First-principles data

Y-doped layered hexagonal Al0.75Sc0.25N (2.08% of cation sites, layers held flat) (cell and ions relaxed to zero stress, single Al35Sc12YN48 SQS cell) was studied in HSE06 on r²SCAN+rVV10 geometries (remark: not checked against measurements), where its energy relative to the wurtzite phase equals 115.3 meV per formula unit.
Within transition-state theory on RPBE//r²SCAN+rVV10, the reaction SnH3* → SnH* + H2(g) (elimination from an adsorbed fragment; the group's H leaves with one of its own H atoms) at two bonded surface atoms (Ge-SnH3 and Ge-H) on otherwise H-covered Ge(110) (1.36 nm² cell) (remark: not checked against measurements; a higher saddle may lie on the way; the surface rearranged as it relaxed) is found to have a log10 of the rate constant in s⁻¹ at 300 °C of 1.7, a log10 of the rate constant in s⁻¹ at 400 °C of 3.4 and a log10 of the rate constant in s⁻¹ at 500 °C of 4.7.
Within r²SCAN on an unrelaxed geometry taken from a crystal, gaseous Ni(C13H14) (C13H14 has SMILES c1c[cH-]c(CCCc2ccc[cH-]2)c1) (from the crystal with space group P21/c, 4 formula units per primitive cell) is found to have an energy of the S = 0 state relative to the S = 1 state of 91 kJ/mol.
Ba-doped polar orthorhombic ZrO2 (Pca2₁) with Ba on 3.12% of cation sites and charge-compensating vacancies on 1.56% of O sites ((111) film with ε_xx = ε_yy = -3% in the film plane, one quasirandom Zr31BaO63 supercell, monodomain, index 1 for the long axis, index 3 for the polarization direction relative to fluorite) was studied in DFT-r2SCAN (remark: not checked against measurements), where its stiffness matrix element C11 equals 399 GPa, its stiffness matrix element C22 equals 358 GPa, its stiffness matrix element C33 equals 345 GPa, its stiffness matrix element C23 equals 115 GPa, its stiffness matrix element C13 equals 126 GPa and its stiffness matrix element C12 equals 162 GPa.
one Pt atom on free-standing monolayer 1T-HfS2 with one S vacancy in the upper face (where it lands from below) was studied in r²SCAN+rVV10, where its Bader charge of Pt equals -0.69 e, its m_Hirshfeld(Pt) equals 0.00 μB, its spin moment of the whole cell (N↑ − N↓) equals 0 μB, its shortest Pt-S distance equals 2.40 Å and its shortest Pt-Hf distance equals 2.61 Å.
Within LAK, orthorhombic Sr-Pd-In compound SrPdIn4 (space group Cmcm, #63) (at the r2SCAN equilibrium geometry, lattice constants ordered a < c < b) is found to have a product of bulk resistivity and electron mean free path for current along a, with constant mean free path of 12.7 ×10⁻¹⁶ Ω m², a product of bulk resistivity and electron mean free path for current along b, with constant mean free path of 23.5 ×10⁻¹⁶ Ω m², a product of bulk resistivity and electron mean free path for current along c, with constant mean free path of 18.2 ×10⁻¹⁶ Ω m² and a resistivity-mean free path product ρλ in the constant-λ approximation (from the orientationally averaged conductivity) of 17.0 ×10⁻¹⁶ Ω m².
Er on Si's site in zinc-blende GeSi (space group F-43m) (ordered model, charge -1, Er relaxed off the site) was studied in DFT-r2SCAN (remark: rough, as an atom is too loosely held to be harmonic), where its Er–Ge bond-stretching force constant k (3 closest Ge among the neighbours of Er and of its original site) equals 6.2 eV/Å² and its Er–Ge stretching force constant for the 4th nearest Ge among the neighbors of Er and of its initial site equals 4.7 eV/Å².
The reaction [C2H3O2]* + MoOF4 → F* + [C2H3O2]MoOF3* at a full inhibitor layer of acetic acid (bound by AcOH + OH* → C2H3O2* + H2O; 5.4 per nm²), less one molecule per cell, on OH-terminated amorphous Al2O3 (7.2 OH nm⁻²) (cell footprint 1.11 nm², gas pressure set to 10 Pa) was studied in transition-state theory on HSE06-D3(BJ)//r²SCAN+rVV10 (remark: not checked against measurements; an unconfirmed saddle; in the adsorbed product the ligand only bridges to the surface; one patch of a glass that a learned potential made; the product can fall back, so it assumes a further step that takes 1 s; the reference layer relaxed to a lower form; the slab has a lower form; with estimated vibrations), where its log10 of net reaction events per site per second at 250 °C, disregarding competing reactions equals -7.0, its log10 of net reaction events per site per second at 400 °C, disregarding competing reactions equals -8.6 and its log10 of net reaction events per site per second at 550 °C, disregarding competing reactions equals -9.6.